First-principles data

| Compound | Space group | Method | Pressure coefficient of the band gap dE_g/dP [meV/GPa] | Calculated change in band gap per unit volumetric strain [eV] | Calculated hydrostatic deformation potential of the lowest direct gap (dE/d ln V) [eV] | Bulk modulus (K) [GPa] |
|---|---|---|---|---|---|---|
| Ac2O2Te | No. 139 | DFT (r2SCAN) | 17.7 | -1.13 | -0.96 | 64.3 |